DFT results

## ZB AlN containing 25% magnesium and 25% zirconium (cation basis), σ = 0, single SQS configuration, Al₂₄Mg₁₂Zr₁₂N₄₈
LDA results
remark: not checked against measurements
total energy relative to the wurtzite structure: 173.1 meV per formula unit